DFT results

HSE06 run on BaGe4O9 (space group P321) finished: net magnetic moment = 0.00 μB/atom
r2SCAN run on Ag2HfS3 (space group Cmce) finished: net magnetic moment = 0.00 μB/atom
r2SCAN+rVV10 run on CaPdCu (space group Pnma) finished: net magnetic moment = 0.00 μB/atom
r2SCAN run on Y2PdIn (space group Fm-3m) finished: net magnetic moment = 0.00 μB/atom